Calculated properties

shorted FeCAP made of (001)-oriented Pca21 Hf₀.₅Zr₀.₅O₂ and Mo(110) electrodes, bcc molybdenum constrained to the film's in-plane cell, ordered alloy 8 cationic layers thick, one domain, sharp interfaces, 1/2 surplus oxygen per outer-layer cation on the top-electrode side, polarization defined against cubic fluorite and pointing away from that side by RPBE on r2SCAN+rVV10 geometries (remark: not checked against measurements) => out-of-plane electric field in the film (negative if it opposes the polarization) 0.8 MV/cm
MFM capacitor at 0 V (ferroelectric: tetragonal P4mm PbZr₀.₅Ti₀.₅O₃ (001), both electrodes: Ni (001)), 16 cation planes thick, ending in (Zr,Ti)O2 below and PbO above, ordered alloy, fcc Ni strained to fit the film, single domain, polarized away from the top interface by RPBE on r2SCAN+rVV10 geometries (remark: not checked against measurements; an interface reacted; carriers spilled into the film in r2SCAN+rVV10, so barriers and fields reflect a pinned band edge, not the interface) => out-of-plane electric field in the film (negative if it opposes the polarization) -3.9 MV/cm